Calculated properties

We ran r2SCAN on Cr4Zn2CAs (space group P-3m1) (remark: doubtful) and found that its energy of formation is 0.2 eV/atom.

When Hf$_{4}$CrCN$_{4}$ (space group I4mm) is calculated with HSEsol, the net moment is 0.3 μB/atom.

When wollastonite-type CaGeO$_{3}$ is calculated with r2SCAN, the longest distance from Ge to its first shell of neighbours is 1.802 Å.

We ran r²SCAN+D3(BJ) on BiS (space group P-3m1) (+3.6% shear strain between [1-100] and [0001]) and found that its mean distance to the nearest neighbour is 2.813 Å, its shortest distance from Bi to its first shell of neighbours is 2.726 Å and its longest distance from Bi to its first shell of neighbours is 3.005 Å.

When NiAuAgSn$_{2}$ (space group P3m1) is calculated with PET-OMat-S (machine-learned potential), the volume is 20 Å³/atom.

We ran r2SCAN on La$_{4}$Zn$_{2}$Mg (space group R-3m) (on the lattice of La4Zn2Al) and found that its computed band gap is 0.0 eV.

We ran TPSS on MoSiC$_{2}$ (space group P-4m2) (at 2.5 GPa) and found that its density of states within about 0.2 eV of the Fermi level is 0.711 states/eV per atom and its mean Fermi velocity is 3.759 10⁵ m/s.

When Sr$_{4}$Ir$_{4}$Ga$_{2}$SnGe (space group I4mm) is calculated with LDA, the density of states within about 0.4 eV of the Fermi level is 0.501 states/eV per atom.

We ran r²SCAN+rVV10 on Ni$_{2}$AsI (space group R3m) (at 1 GPa) and found that its volume is 20 Å³/atom.

When Cs$_{2}$MnF$_{5}$ (space group P4/mmm) (+1.5% biaxial strain in the (001) plane, other dimensions held) is calculated with B1WC (remark: not the ground state), the net moment is 0.5 μB/atom.

We ran EAM (force field) on Co$_{3}$PtPdNi$_{7}$ (space group Fmmm) and found that its volume is 12 Å³/atom.

When C$_{7}$H$_{5}$P (space group Pc) (at 1 GPa) is calculated with r²SCAN+D3(BJ), the volume is 11 Å³/atom.

We ran OFR2 on Au (space group R-3m) and found that its density of states within about 0.2 eV of the Fermi level is 0.287 states/eV per atom and its mean Fermi velocity is 12.95 10⁵ m/s.

We ran r2SCAN on ZnCdHg$_{3}$S$_{2}$Te$_{3}$ (space group Pm) (+1% biaxial strain in the (001) plane) and found that its longest distance from S to its first shell of neighbours is 2.746 Å and its strain normal to the (001) plane is -0.755 %.

When InGaAl3Sb5 (space group R3m) (-3% biaxial strain in the (0001) plane) is calculated with HSE06, the computed smallest direct gap is 1.116 eV.

When Ti$_{6}$RhPd (space group Pm-3) is calculated with rev-vdW-DF2 (remark: doubtful: it includes the strain energy of another functional's geometry), the energy of formation is -0.4 eV/atom.

When h-ZrRuP (space group P-62m) (-0.5% biaxial strain in the (11-20) plane) is calculated with r2SCAN (remark: doubtful: the average over energy may be far from the value at the Fermi level itself, and can even change the other way), the density of states within about 0.2 eV of the Fermi level is 0.608 states/eV per atom.

We ran PBEsol on In$_{5}$GaAs$_{4}$Sb$_{2}$ (space group P3m1) and found that its bulk modulus is 51 GPa.

When Pd$_{2}$AgSn (space group P4/mmm) is calculated with r²SCAN+SOC, the energy of formation is -0.3 eV/atom.

We ran PET-OMat-S (machine-learned potential) on CrInAl$_{2}$ (space group I4/mmm) and found that its volume is 16 Å³/atom.

When orthorhombic SrCuO$_{2}$ is calculated with mBEEF, the net moment is 0.2 μB/atom.

We ran LDA on Co4Al3Si (space group P4/mmm) (at 10 GPa) and found that its density of states within about 0.2 eV of the Fermi level is 0.684 states/eV per atom, its largest spin moment on one atom is 0.000 μB and its spin polarisation near the Fermi level is 13.28 %.

When CuCoSnSe$_{4}$ (space group Imma) is calculated with MACE-MPA-0 (machine-learned potential), the lowest optical phonon at the zone centre (negative if imaginary) is 46.75 cm⁻¹.

We ran LDA on C4H7BrINS2 (space group Cc) and found that its computed smallest direct gap is 2.387 eV.

When Ag$_{2}$Sb$_{2}$MnSe$_{6}$ (space group C2/m) is calculated with r²SCAN+rVV10, the net moment is 0.4 μB/atom.

We ran PBEsol on rhombohedral CsMoBr6 (space group R-3m) and found that its largest spin moment on one atom is 0.872 μB.

When FeCoNi$_{5}$ (space group Imm2) is calculated with SevenNet-0 (machine-learned potential), the energy of formation is 0.0 eV/atom.

We ran HSE06 on Pd$_{2}$Sn (space group P6$_{3}$/mmc) and found that its computed band gap is 0.0 eV. Experiment gives Pd2Sn (C37, Pnma) a band gap of 0 eV (a metal, no gap).

When Ag$_{7}$Sn (space group Fmmm) is calculated with rMS-RPBEl, the energy of formation is 0.0 eV/atom.

We ran PBEsol on Zr$_{3}$HfO$_{8}$ (space group Pmm2) (+3% shear strain between [100] and [010]) and found that its mean distance to the nearest neighbour is 2.069 Å, its shortest distance from Hf to its first shell of neighbours is 2.061 Å and its longest distance from Hf to its first shell of neighbours is 2.061 Å.

When Cd5SSeTe3 (space group R3m) (R3m order with 21% unlike pairs) is calculated with r2SCAN, the volume is 32 Å³/atom.

We ran PBEsol on Pd$_{2}$CuGa (space group P4/mmm) (+0.8% biaxial strain in the (001) plane) and found that its lowest optical phonon at the zone centre (negative if imaginary) is 110.1 cm⁻¹.